Calculated properties

When Au2Si (space group P63/mmc) is calculated with GGA-PBEsol, the density is 13.81 g/cm³, the mean distance to the nearest neighbour is 2.698 Å, the lattice constant a is 4.457 Å, the lattice constant c is 5.897 Å and the mean distance from the Si site to its 11 nearest neighbours is 2.856 Å.
We ran SevenNet-0 (machine-learned potential) on Zn2SSe (space group R3m, rhombohedral) (under uniaxial strain of +1.6% in the [0001] direction, other dimensions fixed) and found that its energy relative to the unstrained cell is 1.951 meV/atom and its uniaxial stress, positive in tension is 1.762 GPa.
We ran HSE on W3SnS7Se (space group P3m1, trigonal) and found that its theoretical band gap is 0.64 eV.
We ran GGA-PBEsol on PdSi (palladium monosilicide) (space group P2_13, cubic) (using the CoSi cell parameters) and found that its lowest optical phonon at the zone centre (negative if imaginary) is 108.7 cm⁻¹.